DFT results

rev-vdW-DF2 gives Ir(CH2CHCH2)2(CH2CCH2)(ads) → Ir(CH2CHCH2)2(ads) + CH2CCH2(ads) on Ir(211) an Ir–C distance in the transition state, breaking bond of 2.39 Å, an absolute value of the transition-state imaginary frequency, frozen slab of 25 cm^-1, a q_ads(TS), net Bader charge of -0.43 e and a ZPE correction to Ea,fwd of -0.01 eV.